| Compound | Symmetry | System | Method | Remark | Result |
|---|---|---|---|---|---|
| YCu4Ga | No. 65 | point defect Va_Y×, 36-atom cell | DFT-PBEsol | - | average outward relaxation of the first-neighbor shell around the defect -0.040 Å; maximum displacement of a host atom from its unrelaxed position 0.226 Å |
| Sr2CdO3(10-10) | No. 164 | 6.1 Å film | SCAN+rVV10 | doubtful: the cells may differ in a second way, such as a distortion that only some of them made, so their differences needn't come from the stated change | IP 4.67 eV |
| ordered Al0.25Ga0.75P0.5As0.5 | No. 2 | - | HSEsol | - | electron effective mass 0.24 m0 |
| Hf4SeS | P-6m2 | Mo substituting for Hf (3-fold site), 1 in 16 | r2SCAN+SOC | - | D(E) averaged from about 0.4 eV below to about 0.4 eV above EF 0.540 states/eV per atom |
| YNb2Al4 | No. 139 | - | TPSS | doubtful: the average over energy may be far from the value at the Fermi level itself, and can even change the other way | D(E) averaged from about 0.4 eV below to about 0.4 eV above EF 0.595 states/eV per atom |
| NbSe2 | P63/mmc | - | DFT (LDA) | doubtful: the cell's symmetry or starting geometry may have kept it from a lower structure | D(E) averaged from about 0.4 eV below to about 0.4 eV above EF 0.642 states/eV per atom |
| Hf2PdGe2 | No. 127 | point defect Al_Ge, 1 in 12 | DFT-HSE06 | - | D(E) averaged from about 0.4 eV below to about 0.4 eV above EF 0.285 states/eV per atom |
| ScPdSi(11-20) | No. 187 | 4.2 Å film | DFT-PBEsol | - | D(E) averaged from about 0.2 eV below to about 0.2 eV above EF 0.756 states/eV per atom |
| ordered Ga0.2Al0.8As0.4Sb0.6 | No. 119 | - | PET-OMat-S+D3(BJ) (machine-learned potential) | - | average volume per atom 26.5 A^3/atom |
| Ca4GaP | No. 123 | point defect P_i×, 24-atom cell | DFT-r2SCAN | - | D(E) averaged from about 0.4 eV below to about 0.4 eV above EF 0.364 states/eV per atom |
| Ta4W5(10-10) | No. 164 | 11.7 Å film | DFT-PBEsol | - | D(E) averaged from about 0.2 eV below to about 0.2 eV above EF 0.817 states/eV per atom |
| AuCu4(110) | No. 139 | 7.7 Å film | OFR2 | - | WF 4.76 eV |